First-principles data

rev-vdW-DF2 predicts that tetragonal HfCu (P4/nmm) has a net magnetic moment of 0.00 μB per atom.
r²SCAN predicts that rhombohedral Ti2Nb2C3 (R-3m) has a net magnetic moment of 0.00 μB per atom.
r²SCAN gives orthorhombic Ba3Sc2F12 (Immm) a net magnetic moment of 0.00 μB per atom.
r2SCAN+rVV10 predicts that tetragonal Mg5SbI4 (I4/m) has a net magnetic moment of 0.00 μB per atom.
r²SCAN gives orthorhombic K2BaMg2Pb5 (Immm) a net magnetic moment of 0.00 μB per atom.
r²SCAN gives orthorhombic MgFeGaO4 (Imma) a net magnetic moment of 0.00 μB per atom.
r²SCAN predicts that orthorhombic Y2AlGe3 (Pnma) has a net magnetic moment of 0.00 μB per atom.
r2SCAN+rVV10 predicts that orthorhombic InSbSe (Pnma) has a net magnetic moment of 0.00 μB per atom.
rev-vdW-DF2 gives trigonal Mg2In2Te5 (P-3m1) a net magnetic moment of 0.00 μB per atom.
r²SCAN predicts that Sr4Ru3O12 (Pmn21) has a net magnetic moment of 0.12 μB per atom.
r²SCAN gives SrGaSn (P63/mmc) a net magnetic moment of 0.00 μB per atom.
r²SCAN gives tetragonal CaHfPt2 (P4/mmm) a net magnetic moment of 0.00 μB per atom.
r2SCAN+rVV10 gives orthorhombic CsPrHgTe3 (Cmcm) (remark: 4f moments left out) a net magnetic moment of 0.00 μB per atom.
rev-vdW-DF2 predicts that orthorhombic Ba3ZnGa (Cmcm) has a net magnetic moment of 0.00 μB per atom.
r2SCAN+rVV10 gives MoRuBe (Pnma) a net magnetic moment of 0.00 μB per atom.
r²SCAN predicts that cubic MgV4Se8 (F-43m) has a net magnetic moment of 0.46 μB per atom.
r²SCAN gives orthorhombic CaAg3Ga2 (Cmmm) a net magnetic moment of 0.00 μB per atom.
r2SCAN+rVV10 predicts that V2O3(SeO4)2 (C2/c) has a net magnetic moment of 0.00 μB per atom.
r²SCAN gives cubic Cd3ZnS4 (P-43m) a net magnetic moment of 0.00 μB per atom.
HSE06 predicts that Ca2In2O5 (Pnma) has a net magnetic moment of 0.00 μB per atom.
r²SCAN predicts that Zr3FeCo8 (P-4m2) has a net magnetic moment of 1.06 μB per atom.
r²SCAN gives trigonal Pt2InSe3 (P-3m1) a net magnetic moment of 0.00 μB per atom.
r²SCAN predicts that cubic MgRu4Si3 (Im-3m) has a net magnetic moment of 0.00 μB per atom.
r²SCAN predicts that SrRh12B6 (R-3m) has a net magnetic moment of 0.00 μB per atom.
r²SCAN gives orthorhombic ZrTiC (Imma) a net magnetic moment of 0.00 μB per atom.
r²SCAN predicts that rhombohedral HgZnTeS (R3m) has a net magnetic moment of 0.00 μB per atom.
HSE06 predicts that rhombohedral Sr3Ga2O6 (R-3) has a net magnetic moment of 0.00 μB per atom.
HSE06 predicts that tetragonal Ba3V2O7 (I4/mmm) has a net magnetic moment of 0.00 μB per atom.
r²SCAN predicts that monoclinic YBiO4 (P2_1/c) has a net magnetic moment of 0.00 μB per atom.
r2SCAN+rVV10 predicts that orthorhombic ZrSnO4 (Cmmm) has a net magnetic moment of 0.00 μB per atom.
r²SCAN gives orthorhombic YPd2Ga (Pnma) a net magnetic moment of 0.00 μB per atom.
r²SCAN gives tetragonal Zr2Cd3 (I4/mmm) (remark: the magnetic order is undecided) a net magnetic moment of 0.29 μB per atom.